Simulation summary

compound; case; method; closest bonding distance of adsorbate Zr to surface Ru [Å]
Zr(NEtMe)4 adsorbed on bare Ru(0001); coverage 0.63 per nm², intact; rev-vdW-DF2; 2.85